We ran B2GP-PLYP-D3(BJ)//ωB97X-D3(BJ) on the gas-phase ion-pair formation e⁻ + ReO2(OMe) → ReO2⁻ + OCH3⁺ (rearranged) + e⁻ (remark: not checked against measurements) and found that its thermochemical threshold energy at 0 K is 9.78 eV.
We ran B2GP-PLYP-D3(BJ)//ωB97X-D3(BJ) on the Hf(NH3)⁺ + Cl + 2e⁻ channel in electron ionization of gaseous HfCl(NH3) (remark: not checked against measurements; spin-contaminated) and found that its thermochemical threshold energy at 0 K is 10.94 eV.
When the gas-phase ion-pair dissociation e⁻ + GaH3(CO) → GaH2(CO)⁺ + H⁻ + e⁻ is calculated with ωB97M-V//ωB97X-D3(BJ) (remark: not checked against measurements), the thermochemical threshold energy at 0 K is 9.18 eV.
We ran r²SCAN-D4//ωB97X-D3(BJ) on the gas-phase dissociative ionization e⁻ + CoCp(CO)(NH3) → CoCp(CO)⁺ + NH3 + 2 e⁻ (remark: not checked against measurements; a ground state's spin is unsure) and found that its thermochemical threshold energy at 0 K is 8.11 eV.
When the CH2I⁺ + Br + 2e⁻ channel in electron ionization of gaseous CH2BrI is calculated with CCSD(T)//ωB97X-D3(BJ), the thermochemical threshold energy at 0 K is 10.96 eV.
We ran CCSD(T)//ωB97X-D3(BJ) on dissociative electron ionisation of an isolated CoI molecule into Co⁺, neutral I and 2 outgoing electrons (remark: not checked against measurements; includes a large, rough spin-orbit shift) and found that its thermochemical threshold energy at 0 K is 10.24 eV.
When dissociative electron attachment to gas-phase RhF3 yielding F⁻ and RhF2 is calculated with r²SCAN-D4//ωB97X-D3(BJ) (remark: not checked against measurements), the thermochemical threshold energy at 0 K is -0.19 eV.
We ran PBE0-D3(BJ)//ωB97X-D3(BJ) on the gas-phase dissociative ionization e⁻ + AlMe3(C2H4) → AlMe2(C2H4) + CH3⁺ + 2 e⁻ (remark: not checked against measurements) and found that its thermochemical threshold energy at 0 K is 12.47 eV.
When the gas-phase dissociative electron attachment e⁻ + GeH2Ph → GeHPh + H⁻ is calculated with r²SCAN-D4//ωB97X-D3(BJ) (remark: not checked against measurements), the thermochemical threshold energy at 0 K is 1.77 eV.
We ran ωB97M-V//ωB97X-D3(BJ) on dissociative electron attachment to gas-phase PbOF yielding F⁻ and PbO (remark: not checked against measurements; unsure, as CCSD(T) disagrees) and found that its thermochemical threshold energy at 0 K is -0.38 eV.
When dissociative electron attachment to gas-phase GeO2 yielding O⁻ and GeO is calculated with B2GP-PLYP-D3(BJ)//ωB97X-D3(BJ) (remark: not checked against measurements), the thermochemical threshold energy at 0 K is 1.58 eV.
When the gas-phase dissociative electron attachment e⁻ + MgCl(SMe) → MgCl + SMe⁻ is calculated with B2GP-PLYP-D3(BJ)//ωB97X-D3(BJ) (remark: not checked against measurements), the thermochemical threshold energy at 0 K is 1.39 eV.